Calculated properties

rhombohedral sodium niobium molybdenum boride NaNbMoB₆ (space group R3m, rhombohedral) | r2SCAN | formation energy per atom -0.4 eV per atom
LaAcO2F2 (space group P-4m2) | r2SCAN | formation energy per atom -4.1 eV per atom
tetragonal holmium indium germanide Ho₂InGe₂ (space group P4/mbm, tetragonal) | r2SCAN | formation energy per atom -0.8 eV per atom
Si2(OH)3F5 (space group P1) | r2SCAN+rVV10 | formation energy per atom -2.5 eV per atom
tetragonal BaRh₂GeAs (space group I4mm, tetragonal) | r2SCAN | formation energy per atom -0.9 eV per atom
B2 CoGa | r2SCAN | formation energy per atom -0.2 eV per atom; vs expt.: formation enthalpy -71 kJ/mol (B2)
tetragonal ZnSn₄O₂(BO₃)₂ (space group P4̄, tetragonal) | r2SCAN | formation energy per atom -1.7 eV per atom
rhombohedral In₃OBr (space group R3m, rhombohedral) | r2SCAN | formation energy per atom -0.6 eV per atom
tetragonal intermetallic ThRhPd₂ (space group P4₂/mmc, tetragonal) | r2SCAN | formation energy per atom -0.9 eV per atom
Li4(CN2)F2 (space group Pmna) | HSE06 | formation energy per atom -1.7 eV per atom
monoclinic Ba₃AgO₄F (space group C2/m, monoclinic) | r2SCAN+rVV10 | formation energy per atom -2.3 eV per atom
Ti4Nb2O7 (space group I4/mmm) | r2SCAN | formation energy per atom -2.8 eV per atom
tetragonal Ti₅SiSb₂ (space group I4/mcm, tetragonal) | r2SCAN+rVV10 | formation energy per atom -0.7 eV per atom
monoclinic gold scandium chloride AuScCl₄ (space group C2/c, monoclinic) | r2SCAN+rVV10 | formation energy per atom -1.7 eV per atom
ZnAlAsTe (space group R3m) | r2SCAN+rVV10 | formation energy per atom -0.5 eV per atom
monoclinic lithium copper tantalum oxide LiCu₂TaO₄ (space group C2/c, monoclinic) | PBEsol | formation energy per atom -1.8 eV per atom
Cs4Sn2Bi3As (space group Cm) | r2SCAN | formation energy per atom -0.5 eV per atom
MnAs2 (space group Pnnm) | PBE | formation energy per atom -0.2 eV per atom
rhombohedral Ca₂SBr₂ (space group R3̄m, rhombohedral) | r2SCAN+rVV10 | formation energy per atom -2.4 eV per atom
cubic intermetallic Os₂TaGa (space group Fm3̄m, cubic) | r2SCAN | formation energy per atom -0.4 eV per atom
Tl3(BH4)Cl2 (space group P3m1) | vdW-DF-cx | formation energy per atom -0.4 eV per atom
hexagonal strontium oxide SrO (space group P6₃/mmc, hexagonal) | r2SCAN | formation energy per atom -2.9 eV per atom; vs expt.: SrO (NaCl type, Fm-3m): formation enthalpy -592 kJ/mol (298 K)
ScTlPo2 (space group R-3m) | r2SCAN | formation energy per atom -0.8 eV per atom
tetragonal molybdenum beryllium boride MoBeB (space group I4₁md, tetragonal) | r2SCAN | formation energy per atom -0.4 eV per atom